compound; symmetry; system; functional; remark; result; lab value
B2 ScMg; -; -; DFT-PBE; -; "density of states within about 0.2 eV of the Fermi level 1.216 states/eV per atom; mean Fermi velocity 3.241 10⁵ m/s"; -
SnS; -; sheet; DFT-HSE06; -; theoretical band gap 1.60 eV; -
ZrSSe; C2/m; on the lattice of SnSSe; PBE+D3(BJ); -; "mean distance to the nearest neighbour 2.603 Å; mean distance from the Zr site to its 6 nearest neighbours 2.637 Å"; -
tetragonal Ti2PdZn; P4/mmm; (001)-plane biaxial strain: -1%; PET-OMAD-S (machine-learned potential); doubtful: it relaxed to a cell whose proportions differ from the given one's by over 8%; "energy relative to the unstrained cell 0.435 meV/atom; mean in-plane stress, positive in tension -0.429 GPa"; -
Pb2TiSnO6; I4mm; +1.6% biaxial strain in the (001) plane; DFT-PBEsol; -; theoretical smallest direct gap 2.430 eV; -
tetragonal Ba2TiTaO6; P4/mmm; -; revTPSS; doubtful: it includes the strain energy of another functional's geometry; formation energy -3.09 eV per atom; -
Cd4Hg2SeSTe4; C2; -; DFT-PBEsol; -; theoretical band gap 0.00 eV; -
monoclinic SnHf2SiO8; Pm; -; DFT-r2SCAN; -; volume 11.2 Å³ per atom; -
rhombohedral Au6GaAlF12; R-3m; at 20 GPa; HSE06@PBE; -; theoretical band gap 1.43 eV; -
WMo3SSe7; -; atomically thin sheet, -1% in-plane biaxial strain; DFT-PBE; -; electron effective mass 0.60 electron masses; -
tetragonal YPt2Si2; P4/nmm; -; DFT-PBEsol; doubtful; density of states within about 0.2 eV of the Fermi level 0.500 states/eV per atom; -
trigonal tellurium; P3_221; (0001)-plane biaxial strain: -1.6%; r2SCAN+D3(BJ); -; "lattice constant a 4.394 Å; lattice constant c 6.000 Å; density 6.337 g/cm³; mean distance to the nearest neighbour 2.861 Å; shortest distance from Te to its first shell of neighbours 2.861 Å; longest distance from Te to its first shell of neighbours 2.861 Å"; "unstrained Te (hexagonal-rhombohedral, metallic, P3121): density 6.24 g/cm³; unstrained Te (selenium type, hexagonal, P3121): a = 4.457, c = 5.929 Å"
Cs3NbO8; I-42m; -; revTPSS; doubtful: it includes the strain energy of another functional's geometry; formation energy -1.36 eV per atom; -
double perovskite LiLa2TaO6; -; -; DFT-PBEsol; doubtful; hole mass (harmonic mean over directions) 1.465 m_e; -
Ag4In2SnSb; Pmm2; at 4.5 GPa; DFT-PBE; -; density of states within about 0.2 eV of the Fermi level 0.385 states/eV per atom; -
tetragonal Fe6PtNi; P4/mmm; uniaxial [110] strain of -1.5%; PET-OMat-S (machine-learned potential); doubtful: it relaxed to a cell whose proportions differ from the given one's by over 8%; "energy relative to the unstrained cell 0.765 meV/atom; uniaxial stress, positive in tension -1.404 GPa"; -